Computed values

rhombohedral scandium monoxide (ScO) (space group R3̄m) was studied in MACE-MPA-0+D3(BJ) (machine-learned potential), where its V/N equals 14 A^3/atom.

monoclinic Mg₂Ga₂S₅ (space group C2/m) was studied in rev-vdW-DF2, where its V/N equals 20 A^3/atom.

triclinic ordered Sc₄Te₁.₅S₂.₅Se (space group P1) was studied in MACE-MPA-0 (machine-learned potential), where its V/N equals 22 A^3/atom.

trigonal CaLaPd₂As₂ (space group P3̄m1) was studied in PET-OMat-S (machine-learned potential), where its V/N equals 22 A^3/atom.

HfAs (space group Cmcm) was studied in BEEF-vdW, where its V/N equals 20 A^3/atom.

Within BEEF-vdW, monoclinic Ti₂CSn (space group C2/m) is found to have a V/N of 15 A^3/atom.

Mn3CoIr2Si6 (space group C2/m) was studied in MACE-MPA-0 (machine-learned potential), where its V/N equals 11 A^3/atom.

tetragonal KIn₂ClBr₂ (space group I4/mmm) was studied in DFT-r2SCAN, where its V/N equals 35 A^3/atom.

orthorhombic ScFe₂SiC (space group Cmcm) was studied in DFT-HSE06, where its V/N equals 12 A^3/atom.

Within DFT-PBEsol, triclinic In₃Ga₂AsNSb₃ (space group P1) is found to have a V/N of 26 A^3/atom.

tetragonal CaRu₂BSnSi (space group P4mm) was studied in PET-OMat-S (machine-learned potential), where its V/N equals 17 A^3/atom.

Within PET-MAD-S 1.6 (machine-learned potential), In2SbSe (space group C2/m) is found to have a V/N of 26 A^3/atom.

tetragonal HfPt₇ (space group I4/mmm) was studied in DFT-r2SCAN, where its V/N equals 16 A^3/atom.

monoclinic ordered HfSe₁.₂₅S₀.₇₅ (space group Pm) was studied in PET-OMat-S+D3(BJ) (machine-learned potential), where its V/N equals 24 A^3/atom.

Within SCAN, AlGaP2Te4Se4 (space group P1) is found to have a V/N of 30 A^3/atom.

monoclinic LiFeAl₂O₆ (space group C2/m) was studied in DFT-r2SCAN (remark: not the ground state), where its V/N equals 10 A^3/atom.